DFT results

DFT (PBEsol) run on (010)-oriented monoclinic Ga3NPAs surface [No. 8], 3.7 Å film finished: calculated band gap = 1.97 eV
HSE06@PBE run on monoclinic Sn2PbCdZnSe5 [No. 8] finished: calculated band gap = 0.60 eV
hybrid DFT (HSE06) run on KScO2 [R-3m], (11-20) surface, 4.8 Å film finished: calculated band gap = 3.27 eV
DFT (LDA) run on (11-20)-oriented rhombohedral In2CS surface [No. 160], 11.5 Å film finished: calculated band gap = 0.26 eV